Within HSE06 on r2SCAN geometries, the O atom (of those within 4 Å) whose 1s level changes most at an O vacancy (charge 0) in amorphous Ga-Zn-O with Ga:Zn = 2:1 (remark: such values missed their lab check; a learned potential made the glass; some sites include a lasting rearrangement of the glass) is found to have a size of the quadrupole coupling C_Q of ¹⁷O (mean over 6 sites) of 5.02 MHz, a size of the quadrupole coupling C_Q of ¹⁷O (lowest of 6 sites) of 3.83 MHz, a size of the quadrupole coupling C_Q of ¹⁷O (highest of 6 sites) of 6.19 MHz and a scatter (1σ) of the size of the quadrupole coupling C_Q of ¹⁷O (over 6 sites) of 0.77 MHz. Within HSE06 ΔSCF on r2SCAN+rVV10 geometries, a C atom (bonded to H, O and 2 C) of intact adsorbed AlMe2(OiPr) on OH-terminated amorphous Al2O3 (7.2 OH nm⁻²) (coverage 0.90 per nm²) (remark: not checked against measurements; one small patch, and a learned potential made the glass; the surface is metastable, as it has a lower form; a bond of the surface opens) is found to have a core-level C 1s binding-energy shift (relative to C bonded to H, O and 2 C in gaseous AlMe2(OiPr)) of -0.22 eV. Within DFT (PBEsol), the band of the antisymmetric N-H stretch of weakly hydrogen-bonded NH2 bonded to Si (3 modes per cell) at the reacting site before the step N-H* + Hf(NEtMe)4 → N-Hf(NEtMe)3* + HNEtMe on low-cristobalite SiO2(101) (NH2 coverage: 4.9 nm⁻²) (1.6 nm² cell) (remark: such values missed their lab check in r2SCAN+rVV10; one of several forms of this termination) is found to have a harmonic wavenumber (intensity-weighted mean) of 3506 cm-1. B on Si's site next to interstitial Li in diamond cubic Si in Fd-3m (charge 0, C3v symmetry, local vibrational mode: the highest of 2, mainly a stretch of Si-B) was studied in RPBE at r2SCAN's lattice, where its harmonic wavenumber (64-site cell, one k-point) equals 638 cm-1. gaseous Rh(MeCp)(CO) (name: carbonyl(methylcyclopentadienyl)rhodium) was studied in binary-encounter-Bethe (BEB) theory on Hartree-Fock orbitals with an ωB97M-V threshold (remark: not checked against measurements; Hartree-Fock's electronic state may differ from DFT's; a ground state's spin is unsure), where its electron-impact ionization rate coefficient (Maxwellian electrons, kT = 2 eV) equals 1.2e-15 m³/s, its electron-impact ionization rate coefficient (Maxwellian electrons, kT = 3 eV) equals 6.6e-15 m³/s, its electron-impact ionization rate coefficient (Maxwellian electrons, kT = 5 eV) equals 3.3e-14 m³/s and its electron-impact ionization rate coefficient (Maxwellian electrons, kT = 10 eV) equals 1.5e-13 m³/s. Within rev-vdW-DF2 on r2SCAN+rVV10 geometries, Ru adatom on suspended graphene with a 5-7 tilt grain boundary (misorientation angle 21.8°) (remark: not checked against measurements) is found to have a barrier to pass through the sheet from where it lands of 4.12 eV. A C atom (in CH3; bonded to 3 H, and to Al of the surface; one of 2 alike) of reacted InMe3 (split into CH3In (on N) and 2 × CH3 (on Al)) on pristine AlN (10-10) facet (coverage 1.08 per nm²) was studied in r2SCAN+rVV10 (remark: other products may be lower), where its shortest bond length C-H equals 1.09 Å, its longest bond length C-H equals 1.10 Å, its bond length C-Al (to the surface) equals 2.01 Å and its height above the adsorbate-free surface's top heavy atom equals 2.1 Å. Within r2SCAN+rVV10, SiMe3(NMe2) adsorbed on bare Cu2O(111) (coverage 0.81 per nm², intact) (remark: not checked against measurements; the surface is metastable, as it has a lower form) is found to have an adsorption energy (negative if bound) of -1.80 eV. A Si atom (in a molecule with no bond to the surface; bonded to N and 3 C) of intact adsorbed SiMe3(NMe2) on amorphous InGaZnO4 with 6.9 OH per nm² (coverage 0.86 per nm²) was studied in r2SCAN ΔSCF on r2SCAN+rVV10 geometries (remark: not checked against measurements; one small patch, and a learned potential made the glass; the surface is metastable, as it has a lower form), where its core-level Si 2p3/2 binding-energy shift (relative to Si bonded to N and 3 C in gaseous SiMe3(NMe2)) equals -0.45 eV, its initial-state part of the Si 2p3/2 shift (relative to Si bonded to N and 3 C in gaseous SiMe3(NMe2)) equals 0.50 eV and its final-state (screening) part of the Si 2p3/2 shift (relative to Si bonded to N and 3 C in gaseous SiMe3(NMe2)) equals -0.95 eV. Within DFT (PBEsol), a pseudomorphic Mo overlayer on W(110) (remark: the same calculation in r2SCAN+rVV10 missed its lab check on wetting) is found to have an energy per atom to add monolayer 1 from the unstrained bulk metal (negative if it wets) of -0.18 eV, an energy per atom to add monolayer 2 from the unstrained bulk metal of -0.01 eV, an energy per atom to add monolayer 3 from the unstrained bulk metal of -0.01 eV, a change in surface energy from the first monolayer, against the bulk metal of -0.40 J/m², a binding energy per atom of the first monolayer against free atoms (positive if bound) of 7.29 eV and an energy per atom to bury the first monolayer under the substrate's top layer of 0.15 eV. Within PBEsol ΔSCF on r2SCAN+rVV10 geometries, a surface Ti atom (bonded to 8 Si, and to I of the adsorbate; level with the adsorbate-free surface's top heavy atom; one of 2 alike) beside intact adsorbed SiH2I2 on TiSi2(001) (Strukturbericht C54, clean surface) (coverage 0.64 per nm²) (remark: its lab check passed, but had no case like this; the thin slab distorts; the surface is metastable, as it has a lower form; at best metastable, as a reacted form is lower) is found to have a core-level Ti 2p3/2 binding-energy shift (relative to the substrate's own line) of 0.46 eV. Within PBEsol on rescaled r2SCAN geometries, (111) cleavage with Ag replacing Al atoms at the fracture plane in aluminum (Al) in No. 225 (3.63 Ag per nm² or 1 per 4 primitive cells of the plane, neutral cell, cut between atomic planes 2.30 Å apart) (remark: not checked against measurements) is found to have a change in the rigid work of separation per Ag atom (from the pure crystal's) of -0.21 eV, a peak traction (in rigid separation, estimated at r2SCAN's peak opening) of 11.6 GPa and a relative change in the peak traction (from the pure crystal's, estimated at r2SCAN's peak opening) of -4.1 %. Within PBE0-D3(BJ), gaseous [Y(iPr)3]2 is found to have a dipole moment of 1.33 D, a HOMO energy of -5.12 eV, a computed HOMO-LUMO gap of 4.66 eV, a zero-point energy of 1440.0 kJ/mol, a standard entropy at 298 K of 861 J/(mol K) and a harmonic wavenumber of the strongest infrared band of 2969 cm-1. Within r2SCAN with semicore states, an O atom (bonded to 3 In and 1 Ga at 1.90 to 2.27 Å) in amorphous mixed oxide of indium, gallium and zinc in the atomic proportions 10:1:1 (defect-free, quenched sample 3) (remark: such values missed their lab check; a learned potential made the glass) is found to have a quadrupole coupling C_Q of ¹⁷O of -2.73 MHz. a single Hf atom on free-standing graphene with a divacancy co-doped by N and O alternating over its 4 rim sites was studied in HSE06+rVV10 on r2SCAN+rVV10 geometries (remark: the same calculation in r2SCAN+rVV10 missed its lab check), where its binding energy (at its deepest site, against the free atom, positive if bound) equals 7.83 eV, its energy relative to the free atom (at the transition state for passing through) equals -4.90 eV, its energy relative to an adatom on the pristine sheet (at its deepest site) equals -6.20 eV and its energy relative to an adatom on the pristine sheet (at the transition state for passing through) equals -3.27 eV. Within rev-vdW-DF2, an ordered monolayer of the thiol C8H18S (R-SH → RS* + ½ H2, R = octyl) on bare Cu(100) (3.94 molecules per nm², 1 per cell) (remark: this kind of calculation missed its lab check; without the metal adatoms that real thiolates bind; such tilts were far too large) is found to have a tilt of the tails from the surface normal of 48 degrees. Within HSE06-D3(BJ) on r2SCAN+rVV10 geometries, one H2 molecule on free-standing monolayer h-BN with a ten-atom hole (two fused rings) whose 8 rim atoms each carry one H (the relaxed defect's two sides differ, and one is called the upper, at the transition state for passing through) is found to have a computed gap between the filled and empty levels at Γ (in a periodic sheet of 94 atoms) of 5.61 eV. the reaction cyclo[CH(SiCl3)CHCHCHCH]* → cyclo[CH(SiCl2)CHCHCHCH]* + Cl* on Si-terminated IrSi(011) (axes b < a < c) was studied in harmonic transition-state theory on rev-vdW-DF2 (remark: this method missed its lab check on barriers; the barrier may be too low, as DFT didn't follow the whole path), where its log10 of the forward rate constant in s⁻¹ (200 °C) equals -2.7, its log10 of the forward rate constant in s⁻¹ (300 °C) equals 0.1, its log10 of the forward rate constant in s⁻¹ (400 °C) equals 2.0, its log10 of the backward rate constant in s⁻¹ (300 °C, per site at unit coverages) equals -14.6 and its log10 of the reaction probability per collision from the gas (300 °C) equals -3.8. Bi at the As position in cubic gallium arsenide was studied in r2SCAN with HSE06 band edges, where its only stable charge equals 0.00 e. the gas-phase DEA channel Pt(OH)2 + e⁻ → Pt(OH) + OH⁻ was studied in PBE0-D3(BJ)//ωB97X-D3(BJ) (remark: not checked against measurements; a ground state's spin is unsure), where its thermochemical threshold energy at 0 K equals 1.93 eV. Within vdW-DF2, phenol adsorbed on bare cubic TaN(100), distorted (coverage 0.65 per nm², intact) (remark: the same calculation in r2SCAN+rVV10 missed its lab check; the thin slab distorts; the surface is metastable, as it has a lower form) is found to have an adsorption energy (negative if bound) of -0.89 eV. Within r2SCAN+rVV10, wurtzite GaN with Y on 16.7% of the cation sites ((0001) film at +2% biaxial strain, one quasi-random Ga40Y8N48 cell, single domain) (remark: this method missed its lab check) is found to have a piezoelectric constant d33,f of a clamped film (along its normal) of 6.73 pm/V. The etch step (*Ge)2GeCl2 + HCl(g) → (*Ge)GeCl3 + *GeH (HCl breaking the Ge-Ge back bond; once the site has reacted with 1 HCl) on Ge(100)-(2×1), with one Cl on each dimer atom (1.28 nm² cell) was studied in RPBE//r2SCAN+rVV10 (remark: r2SCAN+rVV10 missed its lab check on barriers; includes the strain of a crowded layer), where its activation barrier (from the adsorbed state) equals 1.72 eV, its transition-state energy (relative to the separated reactants) equals 1.78 eV, its reverse barrier equals 1.25 eV and its overall barrier (largest rise from any state to a later one) equals 1.78 eV. rocksalt GaN co-doped with 2.08% Be on the cation sublattice and 2.08% O on the anion sublattice (stress-free, one quasi-random Ga47BeN47O cell) was studied in r2SCAN meta-GGA (remark: the same calculation in r2SCAN+rVV10 missed its lab check), where its energy relative to the wurtzite phase equals 931.5 meV per formula unit. Within RPBE ΔSCF on r2SCAN+rVV10 geometries, an N atom (in NH3; bonded to 3 H, and to Ru of the surface) of reacted NH2 (turned into NH3 (with H from the slab, on Ru)) on H-covered Ru(0001) (θ = 1 ML, fcc sites) (coverage 0.99 per nm²) (remark: not checked against measurements; other products may be lower) is found to have a core-level N 1s binding-energy shift (relative to N bonded to 3 H in gaseous NH3, after adding the adsorbate-free surface's work function) of -0.73 eV. Within RPBE//r2SCAN+rVV10, the etch step (*Ge)2GeF2 + HF(g) → (*Ge)GeF3 + *GeH (HF breaking the Ge-Ge back bond; once the site has reacted with 1 F2) on Si0.5Ge0.5(100)-(2×1), with one F on each dimer atom (1.22 nm² cell) (remark: r2SCAN+rVV10 missed its lab check on barriers; one random arrangement of the alloy) is found to have an activation barrier (from the adsorbed state) of 1.63 eV, a transition-state energy (relative to the separated reactants) of 1.58 eV and a reverse barrier of 1.24 eV. an O vacancy near the interface of amorphous SiO2 on amorphous InGaZnO4 (model 2) (1.8 Å into the amorphous SiO2 from interface 2) was studied in HSE06 hybrid DFT (remark: one site in one model; one charge is only metastable; this method missed its lab check), where its transition level above valence band of amorphous InGaZnO4 (+2/+1) equals 3.39 eV and its transition level above valence band of amorphous InGaZnO4 (+2/0) equals 2.79 eV. An ordered monolayer of the phosphonic acid C11H23O3P (R-PO(OH)2 → RPO3H* + ½ H2, R = undec-10-enyl) on bare Mo(110) (4.77 molecules per nm², 1 per cell) was studied in rev-vdW-DF2 (remark: this kind of calculation missed its lab check), where its monolayer thickness (from the uncoated surface's top atom to the molecules', not counting H) equals 14.8 Å. Within CCSD(T)//ωB97X-D3(BJ), the gas-phase reaction TiCl4 + Si(CH3)(OSiH3)3 → Ti(CH3)Cl3 + SiCl(OSiH3)3 (second reactant: a molecular model of a methyl; surface modeled: a low-k organosilicate) (remark: not checked against measurements) is found to have a reaction enthalpy at 298 K of 63.5 kJ/mol. the aqueous equilibrium [MoO2(OH)2(H2O)] + C2H5NO2 ⇌ [MoO2(C2H4NO2)(OH)(H2O)] + H2O (ligand, in any protonation state: acetohydroxamate) was studied in ωB97M-V/SMD//B3LYP-D4 with 12 explicit outer waters plus a DLPNO-CCSD(T) correction found without them (remark: not checked against measurements, and ωB97M-V/SMD's mean absolute error on binding constants is 1.8 log units), where its log10 of the equilibrium constant at 25 °C equals 10.7. perovskite SrTiO3 with 4 Ca for Sr in 8 formula units (one quasi-random cell, (110) film at +2% biaxial strain, space group P1, pseudocubic axes a ≤ b, single domain at 0 K and fixed strain) was studied in DFT (PBEsol) (remark: the same calculation in r2SCAN+rVV10 missed its lab check; the perovskite cell's tilts and polarity may come from its cation order; for one orientation of the dopants; the field probably drives it into or near another form; the cell is polar, so this may be a frozen ferroelectric's response; r2SCAN+rVV10 missed a lab check of how strain shifts anatase's soft mode; omits the quantum motion that keeps real SrTiO3 non-polar), where its polarization induced by 1 MV/cm (normal to the film, in the softer sense) equals 12.57 μC/cm² and its energy density stored at 1 MV/cm (normal to the film, in the softer sense) equals 7.42 J/cm³. a complex of an O vacancy and 2 substitutional Y (replacing 2 neighboring Hf) close to the amorphous HfO2/amorphous InGaZnO4 interface (0.0 Å into the amorphous HfO2 from interface 1) was studied in HSE06 hybrid DFT (remark: one site in one model), where its net spin moment (charge state 0) equals 0.00 μB.